When BeCd2HgSe4 (Pmm2) is calculated with DFT (PBEsol), the Voigt–Reuss–Hill shear modulus is 19.50 GPa and the VRH Young's modulus is 52.37 GPa.
We ran SevenNet-0 (machine-learned potential) on Ba3Ru2O7 (I4/mmm) and found that its Voigt–Reuss–Hill shear modulus is 38.75 GPa, its VRH Young's modulus is 102.8 GPa, its elastic stiffness constant C11 is 135.4 GPa, its elastic stiffness constant C12 is 70.57 GPa, its elastic stiffness constant C13 is 79.13 GPa and its elastic stiffness constant C33 is 164.3 GPa.
When Ta3SbO10 (Pm) is calculated with PET-OMAD-S+D3(BJ) (machine-learned potential), the Voigt–Reuss–Hill shear modulus is 64.47 GPa, the VRH Young's modulus is 174.9 GPa, the Voigt-Reuss-Hill Poisson ratio ν_VRH is 0.357, the longitudinal acoustic velocity (polycrystalline average) is 6.360 km s⁻¹, the polycrystalline transverse sound velocity is 3.002 km s⁻¹ and the Debye characteristic temperature from elastic data is 420.6 K.
When In2CO (P-6m2) is calculated with MACE-MPA-0 (machine-learned potential), the Voigt–Reuss–Hill shear modulus is 31.08 GPa, the VRH Young's modulus is 84.19 GPa, the elastic stiffness constant C11 is 130.2 GPa, the elastic stiffness constant C12 is 94.55 GPa, the elastic stiffness constant C13 is 68.14 GPa and the elastic stiffness constant C33 is 146.2 GPa.
We ran rigid-ion Morse (force field) on SnGeSi2O8 (Pmmm) and found that its Voigt–Reuss–Hill shear modulus is 125.9 GPa, its VRH Young's modulus is 327.6 GPa, its Voigt-Reuss-Hill Poisson ratio ν_VRH is 0.301, its longitudinal acoustic velocity (polycrystalline average) is 8.999 km s⁻¹, its polycrystalline transverse sound velocity is 4.803 km s⁻¹ and its Debye characteristic temperature from elastic data is 753.8 K.
We ran DFT (PBEsol) on MgCd2ZnO4 (P3m1) and found that its Voigt–Reuss–Hill shear modulus is 24.87 GPa, its VRH Young's modulus is 69.46 GPa, its elastic stiffness constant C11 is 140.0 GPa, its elastic stiffness constant C12 is 87.54 GPa, its elastic stiffness constant C13 is 94.54 GPa and its elastic stiffness constant C33 is 189.7 GPa.
When B3V3N8 (P-6) is calculated with PET-OMAD-S (machine-learned potential), the Voigt–Reuss–Hill shear modulus is 66.28 GPa, the VRH Young's modulus is 180.0 GPa, the elastic stiffness constant C11 is 332.5 GPa, the elastic stiffness constant C12 is 177.0 GPa, the elastic stiffness constant C13 is 156.8 GPa and the elastic stiffness constant C33 is 272.4 GPa.
When Ag2Li2Ta3NbO12 (R3) is calculated with SevenNet-0 (machine-learned potential), the Voigt–Reuss–Hill shear modulus is 44.50 GPa, the VRH Young's modulus is 116.8 GPa, the elastic stiffness constant C11 is 170.2 GPa, the elastic stiffness constant C12 is 67.14 GPa, the elastic stiffness constant C13 is 68.22 GPa and the elastic stiffness constant C33 is 187.6 GPa.
We ran SevenNet-0+D3(BJ) (machine-learned potential) on Lu4Ti3O12 (R-3) and found that its Voigt–Reuss–Hill shear modulus is 86.07 GPa, its VRH Young's modulus is 218.1 GPa, its elastic stiffness constant C11 is 347.9 GPa, its elastic stiffness constant C12 is 171.3 GPa, its elastic stiffness constant C13 is 103.0 GPa and its elastic stiffness constant C33 is 142.5 GPa.
We ran SevenNet-l3i5 (machine-learned potential) on NiCuAl3 (P-3m1) and found that its Voigt–Reuss–Hill shear modulus is 49.09 GPa, its VRH Young's modulus is 130.7 GPa, its elastic stiffness constant C11 is 198.7 GPa, its elastic stiffness constant C12 is 106.0 GPa, its elastic stiffness constant C13 is 80.21 GPa and its elastic stiffness constant C33 is 235.6 GPa.
When fcc Ag is calculated with EAM (force field), the Voigt–Reuss–Hill shear modulus is 29.82 GPa, the VRH Young's modulus is 81.67 GPa, the elastic stiffness constant C11 is 124.7 GPa, the elastic stiffness constant C12 is 93.76 GPa, the elastic stiffness constant C44 is 46.22 GPa and the Voigt-Reuss-Hill Poisson ratio ν_VRH is 0.369. As measured, it has a shear modulus of 30 GPa (polycrystal, annealed, commercial purity), a Young's modulus of 82.7 GPa (fcc), a C11 of 123 GPa, a C12 of 93.4 GPa (fcc, 298 K), a C44 of 46.1 GPa (single crystal) and a Poisson's ratio of 0.367 (isotropic).
We ran PET-MAD-S 1.6 (machine-learned potential) on MgZn2S2Se (Imm2) and found that its Voigt–Reuss–Hill shear modulus is 27.27 GPa and its VRH Young's modulus is 71.74 GPa.